Simulation summary

| Crystal | Space group | Case | Theory | Remark | Calculated bandgap energy [eV] | experimental value |
|---|---|---|---|---|---|---|
| ScMn₂ Laves phase | - | spin polarization neglected | r2SCAN | - | 0.00 | - |
| IrPt₃Ag₄As | No. 38 | - | r2SCAN+rVV10 | - | 0.00 | - |
| Na4HgP2 | R-3m | - | HSE06+D3 | - | 1.55 | - |
| MnGe₃O₈ | No. 65 | - | HSE06 | - | 3.16 | - |
| Ti5CuBi3 | P63/mcm | - | r2SCAN | - | 0.00 | - |
| Cu₂CdGeSe₃S | No. 8 | - | r2SCAN | - | 0.30 | - |
| BaSnIr₂O₆ | No. 12 | - | r2SCAN | - | 1.90 | - |
| double perovskite Nd₂MgTiO₆ | - | - | HSE06 | 4f levels left out | 5.06 | - |
| Al4SiO8 | F-43m | - | DD-r2SCANH | - | 6.69 | Al4SiO8 (mullite, Pbam): band gap = 7.7 eV (single crystal, electron energy loss) |
| TlPbTa₃TeO₁₀F₂ | No. 19 | - | HSE06 | - | 4.73 | - |
| ScTiTaMoC4 | P63mc | - | r2SCAN | - | 0.00 | - |
| Pb₄Zr₃TiO₁₂ | No. 6 | - | HSE06 | - | 3.92 | - |
| YNbO₂(SeO₃)₂ | No. 64 | - | G0W0 with spin-orbit coupling | - | 4.08 | - |
| MgZnBe2Te4 | I-4 | - | r2SCAN | - | 2.52 | - |
| CdGeN2 | Pna21 | - | DD-r2SCANH with spin-orbit coupling | - | 2.56 | - |
| Na₂AgAuO₄ | No. 10 | - | HSE06 | - | 2.24 | - |
| K₄BaU₃O₁₂ | No. 42 | - | DD-r2SCANH with spin-orbit coupling | - | 4.41 | - |
| La₂InO₂ | No. 139 | - | HSE06 | - | 0.14 | - |
| CuZn2(AsO4)2 | P-1 | - | r2SCAN+U | - | 2.33 | - |
| Mg2In2S5 | P-3m1 | - | G0W0 with spin-orbit coupling | - | 2.61 | - |
| Na₂BiAsS₄ | No. 1 | - | HSE06 | - | 1.56 | - |
| KAuO2 | Pmmm | - | HSE06 | - | 2.87 | - |
| Cd2Al2Te5 | C2 | - | HSE06 | - | 2.31 | - |
| pyrite-type ZnSe₂ | - | - | HSE06 | - | 1.67 | - |